First-principles data

| formula | space group | functional | remark | maximum zone-center phonon frequency (no LO-TO splitting) [1/cm] |
|---|---|---|---|---|
| AlAg₄ | Immm | PET-MAD-S 1.6 (machine-learned potential) | without LO-TO splitting | 201 |
| Ga₄Ti₃HfSb₄ | I4mm | PBEsol | without LO-TO splitting | 257 |